Calculated properties

Formula; Symmetry; Case; Method; WF [eV]
tetragonal Bi₄La₂Rh; P4̄m2; (101) surface plane, terminated by half a plane of Bi over Bi and La; r2SCAN+rVV10; 3.99
SrAu2Si2; I4/mmm; (101) surface, ending in half a plane of Sr over Au; r²SCAN; 2.92
hexagonal FeTe₂Zr₆; P6̄2m; (112̄0) surface plane, terminated by 2 Zr over FeTe₂; r²SCAN; 3.06
tetragonal CeCo₂Si₂; I4/mmm; (101) surface plane, terminated by Si over Co; r²SCAN; 4.76
TiCrAs2; P-3m1; (10-10) surface, ending in As over Cr; r²SCAN; 4.99
tetragonal B₂Mg₂Rh₅V; P4/mbm; (110) surface plane, terminated by B over MgRh₂; r²SCAN; 4.30
cubic Ag₃Ge₃P₆Sn₂; I4̄3m; (110) surface plane, terminated by half a plane of Ag over Ag₂Sn₂P₂; r²SCAN; 4.43
hexagonal CuSb₃Ti₅; P6₃/mcm; (0001) surface plane, terminated by Ti₂Cu over Ti₃Sb₃; r²SCAN; 3.21
orthorhombic GaNb₅; Cmmm; (010) surface plane, terminated by NbGa over Nb; r²SCAN; 4.28
monoclinic CCa₂Fe₂Ge₂; C2/m; (100) surface plane, terminated by half a plane of Ca over Ge; r²SCAN; 3.46
hexagonal Co₃W; P6̄m2; (101̄1) surface plane, terminated by Co over Co and W; r²SCAN; 4.78
hexagonal Al₃CTa₅; P6₃/mcm; (101̄1) surface plane, terminated by half a plane of TaAl over TaAl and TaAl; r²SCAN; 4.21
monoclinic Nb₂NiP; P2₁/m; (101̄) surface plane, terminated by Ni over Nb; r²SCAN; 4.53
Tm2Ni2Sn; P4/mbm; (201) surface, ending in Ni over Tm; r²SCAN; 3.78
rhombohedral BiIn₅; R32; (0001) surface plane, terminated by half a plane of In over Bi; r²SCAN; 4.13
tetragonal HfRh₂Y; P4/mmm; (100) surface plane, terminated by 2 Rh over YHf; r²SCAN; 4.00
tetragonal Ag₂CaSr₂; P4/mbm; (110) surface plane, terminated by 2 Ca over Sr; r²SCAN; 2.65
Sc3Zn5; I4/mmm; (101) surface, ending in half a plane of Zn over Zn and Sc; r²SCAN; 4.01
tetragonal Cu₉Fe₉S₁₆; P4̄2m; (110) surface plane, terminated by Cu₂Fe₂S₄ over Cu₃Fe₃S₄; r²SCAN; 5.41
γ-MoNi₃; -; (010) surface plane, terminated by 2 Ni over MoNi; r²SCAN; 4.76
hexagonal Ir₂Mg₃PdY₃; P6̄2m; (101̄0) surface plane, terminated by Y over Ir; r²SCAN; 2.98
tetragonal Te₂Zr₃; I4/mmm; (001) surface plane, terminated by Te over Zr; r2SCAN+rVV10; 4.21
AuBe; P213; (110) surface, ending in AuBe over Au; r²SCAN; 4.79
orthorhombic As₄Sc₅Se; Immm; (010) surface plane, terminated by As4Sc5Se over As4Sc5Se; r²SCAN; 3.74